Within r²SCAN with spin–orbit coupling, negative charge carriers (e⁻) in BaSr3Ti4O12 [#123] is found to have a highest power factor over relaxation time (300 K) of 25 ×10¹⁰ W/(m K² s), a highest power factor over relaxation time (600 K) of 65 ×10¹⁰ W/(m K² s) and a highest power factor over relaxation time (900 K) of 98 ×10¹⁰ W/(m K² s).
Within HSE06 with spin–orbit coupling, electrons in Bi2S6O21 [P-1] (remark: The electrons are so heavy that they may hop rather than move in bands, which the calculation assumes) is found to have a Seebeck coefficient at 900 K (doping 1e+18 per cm³) of -738 μV/K, a Seebeck coefficient at 900 K (doping 1e+19 per cm³) of -539 μV/K, a Seebeck coefficient at 900 K (doping 1e+20 per cm³) of -340 μV/K and a Seebeck coefficient at 900 K (doping 1e+21 per cm³) of -131 μV/K.
Within r²SCAN+rVV10, Ag2HgSnTe3S [#8] (remark: may be too low, without LO-TO splitting) is found to have a highest phonon frequency of 314 cm-1.
CuNbS3 [#62] was studied in r²SCAN with spin–orbit coupling (remark: The undoped crystal's own electrons and holes change the coefficient by 10 μV/K or more up to 10¹⁹ per cm³ at 600 K and up to 10²⁰ at 900 K, and the second set's often at heavier doping and lower temperature too. Those values hang on the gap, and on giving electrons and holes the same relaxation time. r2SCAN usually makes a gap too narrow. HSE06 gives these bands a gap of 1.01 eV), where its undoped conductivity over relaxation time (a, 300 K) equals 0.00041 ×10¹⁸ per Ω m s, its undoped conductivity over relaxation time (a, 600 K) equals 0.11 ×10¹⁸ per Ω m s, its undoped conductivity over relaxation time (a, 900 K) equals 0.78 ×10¹⁸ per Ω m s, its undoped conductivity over relaxation time (b, 300 K) equals 0.00035 ×10¹⁸ per Ω m s, its undoped conductivity over relaxation time (b, 600 K) equals 0.14 ×10¹⁸ per Ω m s and its undoped conductivity over relaxation time (b, 900 K) equals 1.3 ×10¹⁸ per Ω m s.